{"compound": "Hf2Se3Te", "space_group": "#6", "system": "freestanding sheet, 2-layer-thick film", "method": "r2SCAN+rVV10", "remark": "doubtful", "CBM depth below vacuum [eV]": 4.96}
{"compound": "HgPb2S3", "space_group": "#12", "system": "(100) facet, 6.0 Å thin film", "method": "HSE06", "CBM depth below vacuum [eV]": 4.13}
{"compound": "In2Sb4Te9", "space_group": "#8", "system": "freestanding sheet, 2-layer-thick film", "method": "HSE06+D3", "remark": "doubtful", "CBM depth below vacuum [eV]": 4.63}
{"compound": "Cu2GeS3", "space_group": "#36", "system": "(110) facet, 11.1 Å thin film", "method": "r2SCAN+rVV10", "CBM depth below vacuum [eV]": 4.24}
{"compound": "AlCaSiN3", "space_group": "#4", "system": "(100) facet, 9.8 Å thin film", "method": "PBEsol", "CBM depth below vacuum [eV]": 1.41}
{"compound": "CdO", "space_group": "#140", "system": "(100) facet, 7.6 Å thin film", "method": "N12-SX", "CBM depth below vacuum [eV]": 4.08}
{"compound": "CsO2Cl", "space_group": "Cmcm", "system": "(100) surface, 16.2 Å film", "method": "SOGGA", "CBM depth below vacuum [eV]": 2.22}
{"compound": "CrNaCs2F6", "space_group": "#225", "system": "(110) facet, 12.2 Å thin film", "method": "r2SCAN+rVV10", "CBM depth below vacuum [eV]": 2.28}